unsupported 6-cation-layer (100) slab cleaved from ferroelectric o-Hf$_{0.5}$Zr$_{0.5}$O$_2$ (Pca21), polar axis c, Hf and Zr in alternate planes, 1×2 cell, bare, doped with 1 Y for Hf and 1 interstitial H per 51 Å² cell, dopants in the outermost cation layer at the face with the lower vacuum level before doping
functional: r²SCAN on r²SCAN+rVV10 geometries
remark: the same calculation in r2SCAN+rVV10 missed its lab check; the doped film is only metastable; the doped film is only metastable with the dopants in the middle
segregation energy ΔE$_{seg}$ (zero for Y at the film centre, negative = more stable): -1.628 eV per Y

TiSi$_2$ (titanium disilicide) in Cmcm, yttrium-for-titanium substitution
functional: PBEsol on r²SCAN geometries
remark: not checked against measurements
heat of solution of yttrium (references: bulk Y and bulk Ti): 1.21 eV

Si$_{0.5}$Ge$_{0.5}$(100)-(2×1) slab with every dimer atom bonded to a single Cl, etch step (*Ge)(*Si)GeCl2 + Cl(g) → (*Si)GeCl3 + *Ge• (Cl• breaking the Ge-Ge back bond; once the site has reacted with 1 Cl2), at a site where one Ge atom starts bonded to Cl at 2.18, Cl at 2.27, Si at 2.44, Ge at 2.53 Å, 1.22 nm² cell
functional: HSE06-D3(BJ)//r²SCAN+rVV10 with a CCSD(T) cluster correction
remark: this method missed its lab check on barriers; includes the strain of a crowded layer; one random arrangement of the alloy; semilocal DFT tends to lower or remove radicals' barriers; the saddle may be that of another motion
intrinsic barrier from the adsorbed state: 0.06 eV
transition-state energy relative to the final state, E$_{TS}$ − E$_{FS}$: 1.82 eV

diffusion of the N self-interstitial along the Σ5 (001) twist grain boundary in rock-salt TiN
functional: r2SCAN meta-GGA
remark: not checked against measurements
E$_m$ along [310]: 1.78 eV
E$_m$ along [-130]: 1.78 eV
lowest activation energy for migration along the boundary minus that in the bulk: 1.15 eV
migration barrier in the easiest direction minus the bulk's, plus the segregation energy: -4.57 eV